{"compound": "H-passivated Si(111) slab, one H per top Si atom, with 10.4 H per square nanometre adsorbed on it", "system": "removal of one surface atom as SiH2(g), 1.15 nm^2 surface supercell", "method": "rev-vdW-DF2//r²SCAN+rVV10", "remark": "not checked against measurements; a rebuilt layer, which a real surface needn't reach; an upper bound", "E_rem, lowest value among the sites found, any ligands sourced from the surface [eV]": 4.49}
{"compound": "bare Cu(110) following iodine adsorption, 8.4 × 10¹⁴ cm⁻² I added", "system": "removal of one surface atom as Cu(g), 0.72 nm^2 surface supercell", "method": "RPBE//r²SCAN+rVV10", "remark": "not checked against measurements; a rebuilt layer, which a real surface needn't reach; an upper bound", "E_rem, lowest value among the sites found, any ligands sourced from the surface [eV]": 3.09}
{"compound": "Si0.5Ge0.5(100)-(2×1), with one H on each dimer atom, after adsorbing 0.8 O per nm²", "system": "removal of one surface atom as GeO(g), 1.23 nm² cell", "method": "RPBE//r²SCAN+rVV10", "remark": "not checked against measurements; a rebuilt layer, which a real surface needn't reach; an upper bound; one random arrangement of the alloy", "E_rem, lowest value among the sites found, any ligands sourced from the surface [eV]": 3.11}
{"compound": "initially bare Al(100), after adsorbing 25.1 H per nm²", "system": "removal of one surface atom as AlH3(g), 1.27 nm² cell", "method": "RPBE//r²SCAN+rVV10", "remark": "not checked against measurements; a rebuilt layer, which a real surface needn't reach; an upper bound", "E_rem, lowest value among the sites found, any ligands sourced from the surface [eV]": 1.13}